r2SCAN+D3(BJ) predicts that Ti<sub>3</sub>TeS<sub>5</sub> (Cm) (remark: doubtful: the cell and its end members may not have kept one structure) has an E<sub>mix</sub> (ref. TiTe<sub>2</sub> and TiS<sub>2</sub>, both R3m) of -4.867 meV/atom.